Simulation summary

Pb2Sb2O7 (Ima2)
functional: r2SCAN
bulk over shear modulus: 1.74
longitudinal sound speed: 5.23 km/s
transverse sound speed: 2.98 km/s
mean sound speed: 3.32 km/s
Debye temperature: 409 K
minimum lattice thermal conductivity: 1.1 W/(m K)

BiInLa6 (P4/mmm)
functional: r2SCAN
remark: metallic, and in good metals electrons carry most of the heat
bulk over shear modulus: 1.86
longitudinal sound speed: 3.08 km/s
transverse sound speed: 1.72 km/s
mean sound speed: 1.91 km/s
Debye temperature: 178 K
minimum lattice thermal conductivity: 0.35 W/(m K)

RhLaGeSi2 (I4mm)
functional: r2SCAN
remark: metallic, and in good metals electrons carry most of the heat
bulk over shear modulus: 1.91
longitudinal sound speed: 5.45 km/s
transverse sound speed: 3.03 km/s
mean sound speed: 3.37 km/s
Debye temperature: 379 K
minimum lattice thermal conductivity: 0.91 W/(m K)

ordered Hf2.5Zr2.5Sn3 (Amm2)
functional: r2SCAN
remark: metallic, and in good metals electrons carry most of the heat
bulk over shear modulus: 2.00
longitudinal sound speed: 4.49 km/s
transverse sound speed: 2.46 km/s
mean sound speed: 2.74 km/s
Debye temperature: 290 K
minimum lattice thermal conductivity: 0.66 W/(m K)

Sn8RhY4 (Pmm2)
functional: r2SCAN
remark: metallic, and in good metals electrons carry most of the heat
bulk over shear modulus: 1.90
longitudinal sound speed: 4.03 km/s
transverse sound speed: 2.24 km/s
mean sound speed: 2.50 km/s
Debye temperature: 253 K
minimum lattice thermal conductivity: 0.55 W/(m K)

CoAl2Se4 (R-3m)
functional: r2SCAN+rVV10
bulk over shear modulus: 1.85
longitudinal sound speed: 3.85 km/s
transverse sound speed: 2.16 km/s
mean sound speed: 2.40 km/s
Debye temperature: 252 K
minimum lattice thermal conductivity: 0.56 W/(m K)

Ru3MoY2 (R-3m)
functional: r2SCAN
remark: metallic, and in good metals electrons carry most of the heat
bulk over shear modulus: 3.48
longitudinal sound speed: 5.10 km/s
transverse sound speed: 2.32 km/s
mean sound speed: 2.62 km/s
Debye temperature: 296 K
minimum lattice thermal conductivity: 0.78 W/(m K)

TaRh6Ir (P4/mmm)
functional: r2SCAN
remark: metallic, and in good metals electrons carry most of the heat
bulk over shear modulus: 1.86
longitudinal sound speed: 5.89 km/s
transverse sound speed: 3.30 km/s
mean sound speed: 3.67 km/s
Debye temperature: 452 K
minimum lattice thermal conductivity: 1.2 W/(m K)

Co2Ti2Sc (I4/mmm)
functional: r2SCAN
remark: metallic, and in good metals electrons carry most of the heat
bulk over shear modulus: 3.48
longitudinal sound speed: 5.94 km/s
transverse sound speed: 2.71 km/s
mean sound speed: 3.05 km/s
Debye temperature: 362 K
minimum lattice thermal conductivity: 1.0 W/(m K)

ordered Ba0.5Ca0.5ZnGe (P-3m1)
functional: r2SCAN
remark: metallic, and in good metals electrons carry most of the heat
bulk over shear modulus: 1.31
longitudinal sound speed: 4.44 km/s
transverse sound speed: 2.73 km/s
mean sound speed: 3.01 km/s
Debye temperature: 309 K
minimum lattice thermal conductivity: 0.65 W/(m K)

Zn2CuRuBa4 (P-6m2)
functional: r2SCAN+rVV10
remark: metallic, and in good metals electrons carry most of the heat
bulk over shear modulus: 3.45
longitudinal sound speed: 2.36 km/s
transverse sound speed: 1.08 km/s
mean sound speed: 1.22 km/s
Debye temperature: 110 K
minimum lattice thermal conductivity: 0.23 W/(m K)

Rb2HgC4N4 (Fd-3m)
functional: r2SCAN+rVV10
bulk over shear modulus: 7.89
longitudinal sound speed: 2.69 km/s
transverse sound speed: 0.88 km/s
mean sound speed: 1.01 km/s
Debye temperature: 102 K
minimum lattice thermal conductivity: 0.29 W/(m K)